{"formula": "amorphous HfO₂ film surface with an areal OH density of 6.7/nm²", "case": "reaction Hf(NMe2)4 → HfC8H24N4(H)* (in which the surface's O-H bond parts, with what it took from the surface in brackets; Hf(NMe2)4 = tetrakis(dimethylamido)hafnium) at a full inhibitor layer of CF3C2H4SH (bound by CF3C2H4SH + OH* → C3H4SF3* + H2O; 3.3 per nm²), lateral cell area 1.19 nm², under 10 Pa of gas", "xc": "transition-state theory on rev-vdW-DF2//r2SCAN+rVV10", "remark": "not checked against measurements; from a constrained structure, not a true saddle; one patch of a glass that a learned potential made; with estimated vibrations", "Arrhenius activation energy E_a with the adsorbed state as initial state, T = 250 °C [eV]": 0.37, "log10 of the rate constant from the adsorbed state in s⁻¹ at 250 °C": 6.3, "log k_b (base 10, backward reaction, s⁻¹) at 250 °C": 7.7, "log10 of the forward turnover frequency in s⁻¹ at 250 °C, neglecting the reverse reaction": -3.1}
{"formula": "amorphous Ta₂O₅ with adsorbed O-Ru(EtCp)* (OH density 4.7 per nm²) from the reaction of Ru(EtCp)(dmpd) with O-H* that releases dimethylpentadiene (Hdmpd)", "case": "reaction Ru(EtCp)* + H2 → RuH* + EtCpH, 1.27 nm² periodic slab model", "xc": "r2SCAN+rVV10", "remark": "not checked against measurements; a bond of the adsorbed molecule is much longer than in the gas; from a constrained structure, not a true saddle; one patch of a glass that a learned potential made; the precursor's own reaction is doubtful; the slab has a lower form", "E_a from the adsorbed state [eV]": 0.81}
{"formula": "amorphous SiO2 with 4.1 OH per nm²", "case": "reaction Co(CO)3(NO) → Co(CO)2(NO)* + CO at a full inhibitor layer of (dimethylamino)trimethylsilane (bound by SiMe3(NMe2) + H* → SiC3H9* + C2H7N; 2.8 per nm²), 1.45 nm² cell, gas at 10 Pa", "xc": "transition-state theory on r2SCAN+rVV10", "remark": "not checked against measurements; one patch of a glass that a learned potential made; the slab has a lower form; with estimated vibrations", "lg(r_net / s⁻¹) per site, competing pathways excluded, T = 150 °C": -14.6, "lg(r_net / s⁻¹) per site, competing pathways excluded, T = 250 °C": -11.7, "lg(r_net / s⁻¹) per site, competing pathways excluded, T = 350 °C": -9.7}
{"formula": "bare Ru(0001)", "case": "reaction Ru(tmm)(CO)3 → Ru(tmm)(CO)2* + CO* (Ru(tmm)(CO)3 = tricarbonyl(trimethylenemethane)ruthenium) at a full inhibitor layer of 1,2-ethanedithiol (bound by ethanedithiol → C2H5S2* + ½ H2; 3.2 per nm²), 1.57 nm² cell", "xc": "rev-vdW-DF2//r2SCAN+rVV10", "remark": "not checked against measurements; from a constrained structure, not a true saddle; the inhibitors move aside, over an unknown barrier; the top may be a constrained point on the way into the layer", "E_TS relative to the separated reactants [eV]": -0.02, "transition-state energy difference between the inhibited and uninhibited surfaces (inhibited − uninhibited, each at its best site) [eV]": 3.31}
{"formula": "bare TiN(100) slab", "case": "reaction CCTBA → Co2(CO)6* + C6H10* (CCTBA = dicobalt hexacarbonyl tert-butylacetylene) at a full inhibitor layer of butanethiol (bound by BuSH → C4H9S* + ½ H2; 5.6 per nm²), less one molecule per cell,, 1.78 nm² periodic slab model", "xc": "optB88-vdW//r2SCAN+rVV10", "remark": "not checked against measurements; a surface atom is drawn up, over an unknown barrier; from a constrained structure, not a true saddle; the inhibitors move aside, over an unknown barrier; the reference layer relaxed to a lower form", "E_TS relative to the separated reactants [eV]": 5.90}
{"formula": "bare cubic TaN(100), distorted", "case": "(cyclopentadienyl)tris(dimethylamido)hafnium adsorbed, 1.54 nm² cell", "xc": "rev-vdW-DF2//r2SCAN+rVV10", "remark": "not checked against measurements; a structure isn't fully relaxed; includes a rearrangement of the surface; its electronic state is in doubt; the ideal slab's distortion is peculiar to this cell", "adsorption energy of the intact molecule, negative when bound [eV]": -2.84}
{"formula": "bare W(110) surface", "case": "reaction [C2H5O]* + MoF6 → F* + [C2H5O]MoF5* at a full inhibitor layer of ethanol (bound by EtOH → C2H5O* + ½ H2; 6.7 per nm²), less one molecule per cell,, 1.48 nm² periodic slab model", "xc": "r2SCAN+rVV10", "remark": "not checked against measurements; other bonds change too; the reference layer relaxed to a lower form; the top is only an upper limit; the top may be a constrained point on the way into the layer", "E_TS relative to the separated reactants [eV]": -1.32}
{"formula": "bare Mo(110) surface", "case": "MoO2Cl2 adsorbed on a full inhibitor layer of tris(dimethylamino)(methyl)silane (bound by SiMe(NMe2)3 → SiC5H15N2* + C2H6N*; 1.3 per nm²), less one molecule per cell,, 1.54 nm² periodic slab model", "xc": "rev-vdW-DF2//r2SCAN+rVV10", "remark": "not checked against measurements", "adsorption energy of the intact molecule, negative when bound [eV]": -4.86}
{"formula": "NH₂/H-terminated Si(100)-(2×1) (one of each per dimer, all NH₂ on the same side of the dimer row)", "case": "reaction Si-H* + Ru(tmm)(CO)3 → Si-Ru(CO)3(tmm·H)* (Ru(tmm)(CO)3 = tricarbonyl(trimethylenemethane)ruthenium), 1.18 nm² periodic slab model", "xc": "r2SCAN+rVV10", "remark": "this method missed its lab check on barriers; from a constrained structure, not a true saddle", "E_a from the adsorbed state [eV]": 1.76, "E_TS relative to the separated reactants [eV]": 1.27}
{"formula": "bare C54-TiSi₂(001) slab", "case": "reaction C5H7O2* + H2O → Hacac + OH* at a full inhibitor layer of acetylacetone (enol) (bound by Hacac → C5H7O2* + H*; 2.6 per nm²), 1.57 nm² periodic slab model", "xc": "optB88-vdW//r2SCAN+rVV10", "remark": "r2SCAN+rVV10 missed its lab check on layers' densities and losses; includes a rearrangement of the surface; the slab has a lower form", "E_a from the adsorbed state [eV]": 0.54}
{"formula": "bare Cu(111) surface", "case": "HfCl4 adsorbed on a full inhibitor layer of octylphosphonic acid (bound by OctPO3H2 → PC8H18O3* + ½ H2; 5.4 per nm²), 1.48 nm² periodic slab model", "xc": "rev-vdW-DF2//r2SCAN+rVV10", "remark": "not checked against measurements", "adsorption energy of the intact molecule, negative when bound [eV]": -0.28}
{"formula": "bare tetragonal W₂N(001) in the β-Mo₂N structure", "case": "reaction Ru(EtCp)2 → C14H17Ru* + H* (by C-H scission, with the H going to the surface's N; Ru(EtCp)2 = bis(ethylcyclopentadienyl)ruthenium), lateral cell area 1.46 nm², under 10 Pa of gas", "xc": "transition-state theory on optB88-vdW//r2SCAN+rVV10", "remark": "r2SCAN+rVV10 missed its lab check on sticking probabilities; crowded by its periodic images; its electronic state is in doubt; the adsorbed molecule has a nearly broken bond; the slab has a lower form; with estimated vibrations", "log10 of the rate constant from the adsorbed state in s⁻¹ at 250 °C": -4.8}
{"formula": "bare NiSi(010), in the setting Pnma, whose b is the shortest axis", "case": "MoO2Cl2 adsorbed on a full inhibitor layer of butanethiol (bound by BuSH → C4H9S* + H*; 4.4 per nm²), less one molecule per cell,, 1.13 nm² cell", "xc": "transition-state theory on optB88-vdW//r2SCAN+rVV10", "remark": "not checked against measurements; it binds more strongly between the inhibitors; the reference layer relaxed to a lower form; the slab has a lower form; with estimated vibrations", "Arrhenius activation energy for molecular desorption (400 °C) [eV]": 0.60, "log10 of the rate coefficient for molecular desorption in s⁻¹ at 250 °C": 10.6, "log10 of the rate coefficient for molecular desorption in s⁻¹ at 400 °C": 12.0, "log10 of the rate coefficient for molecular desorption in s⁻¹ at 550 °C": 12.7}
{"formula": "amorphous Al₂O₃ film surface with an areal OH density of 7.2/nm²", "case": "reaction SiPh(OMe)3 → SiPh(OMe)2* + OMe* (with one of the surface's OH pulled off it and onto the Si, so that the unit has no bond to the surface; SiPh(OMe)3 = trimethoxy(phenyl)silane), 2.22 nm² periodic slab model", "xc": "ωB97M-V//r2SCAN+rVV10", "remark": "r2SCAN+rVV10 missed its lab check on barriers; a higher saddle may lie on the way; one patch of a glass that a learned potential made; the slab has a lower form", "E_a from the adsorbed state [eV]": 1.18, "E_TS relative to the separated reactants [eV]": -0.60}
{"formula": "amorphous MoO₃ surface bearing 4.1 OH groups per square nanometer, a model of the native oxide on Mo metal", "case": "HfCl4 adsorbed on a full inhibitor layer of bis(dimethylamino)dimethylsilane (bound by SiMe2(NMe2)2 + H* → SiC4H12N* + C2H7N; 2.0 per nm²), less one molecule per cell,, 1.46 nm² periodic slab model", "xc": "r2SCAN+rVV10", "remark": "not checked against measurements; one patch of a glass that a learned potential made", "adsorption energy of the intact molecule, negative when bound [eV]": -1.18}
{"formula": "Si-OH/Ge-H-terminated Si₀.₅Ge₀.₅(100), every dimer having OH on its Si and H on its Ge, on alternate sides of the row", "case": "reaction Ge-H* + Ru(tmm)(CO)3 → Ge-Ru(CO)3(tmm·H)* (Ru(tmm)(CO)3 = tricarbonyl(trimethylenemethane)ruthenium), lateral cell area 1.22 nm², under 10 Pa of gas", "xc": "transition-state theory on rev-vdW-DF2//r2SCAN+rVV10", "remark": "this method missed its lab check on sticking probabilities; one random arrangement of the alloy", "Arrhenius activation energy E_a with the adsorbed state as initial state, T = 250 °C [eV]": 1.58, "log10 of the rate constant from the adsorbed state in s⁻¹ at 250 °C": -2.4, "log k_b (base 10, backward reaction, s⁻¹) at 250 °C": -3.9, "log10 of the reactive uptake coefficient at 250 °C": -15.7}
{"formula": "disordered RuO₂ layer on Ru(0001), with 3.8 OH per nm² (a model of ruthenium's native oxide)", "case": "reaction Ru(tmm)(CO)3 → Ru(tmm)(CO)2* + CO (Ru(tmm)(CO)3 = tricarbonyl(trimethylenemethane)ruthenium) at a full inhibitor layer of pyridine (bound by pyridine → pyridine*; 1.9 per nm²), lateral cell area 1.57 nm², under 10 Pa of gas", "xc": "transition-state theory on rev-vdW-DF2//r2SCAN+rVV10", "remark": "not checked against measurements; from a constrained structure, not a true saddle; its electronic state is in doubt; one patch of a glass that a learned potential made; the reference layer relaxed to a lower form; the true top may be higher; with estimated vibrations", "lg(r_net / s⁻¹) per site, competing pathways excluded, T = 150 °C": -10.8, "lg(r_net / s⁻¹) per site, competing pathways excluded, T = 250 °C": -8.9, "lg(r_net / s⁻¹) per site, competing pathways excluded, T = 350 °C": -7.6}